hexagonal NiSn [P6_3/mmc] / r2SCAN / density: 8.67 g/cc / energy above the lowest-energy combination of other phases: -3 meV/atom / E_coh: 4.17 eV/atom / N(E_F): 0.48 per eV per atom
wurtzite-stannite copper zinc silicon selenide / r2SCAN+rVV10 / density: 5.34 g/cc / energy above the lowest-energy combination of other phases: 2 meV/atom / E_coh: 3.67 eV/atom; vs measured: density = 5.25 g/cm³ (orthorhombic wurtz-stannite, calculated from X-ray cell)
orthorhombic Cd3Se2S [Cmc2_1] / r2SCAN+rVV10 / density: 5.36 g/cc / energy above the lowest-energy combination of other phases: 2 meV/atom / E_coh: 2.82 eV/atom
SrLaMgSbO6 [Pc] / r2SCAN / density: 6.14 g/cc / energy above the lowest-energy combination of other phases: -41 meV/atom / E_coh: 5.57 eV/atom
Laves phase KBi2 / r2SCAN+rVV10 / density: 7.17 g/cc / energy above the lowest-energy combination of other phases: -41 meV/atom / E_coh: 2.36 eV/atom / N(E_F): 0.38 per eV per atom
orthorhombic sodium metasilicate [Cmc2_1] / r2SCAN+rVV10 / density: 2.68 g/cc / energy above the lowest-energy combination of other phases: -47 meV/atom / E_coh: 5.19 eV/atom; vs measured: density = 2.61 g/cm³ (298 K)
Cu2GaAlSe2S2 [C2] / r2SCAN / density: 4.62 g/cc / energy above the lowest-energy combination of other phases: 30 meV/atom / E_coh: 3.89 eV/atom
Heusler LiAg2Sn [Fm-3m] / PBEsol / density: 8.07 g/cc / energy above the lowest-energy combination of other phases: -22 meV/atom / N(E_F): 0.23 per eV per atom
monoclinic CaSn(AsO4)2 [C2/c] / r2SCAN / density: 4.46 g/cc / energy above the lowest-energy combination of other phases: 43 meV/atom / E_coh: 4.66 eV/atom
tetragonal Na3Sn [I4/mmm] / r2SCAN / density: 2.82 g/cc / energy above the lowest-energy combination of other phases: 36 meV/atom / E_coh: 1.81 eV/atom / N(E_F): 0.33 per eV per atom
rhombohedral NaSr3TaO6 [R-3c] / r2SCAN+rVV10 / density: 5.90 g/cc / energy above the lowest-energy combination of other phases: -46 meV/atom / E_coh: 6.03 eV/atom
pilsenite (Bi4Te3) / optB86b-vdW / density: 8.36 g/cc / energy above the lowest-energy combination of other phases: -10 meV/atom / N(E_F): 0.02 per eV per atom; vs measured: density = 8.45 g/cm³ (pilsenite)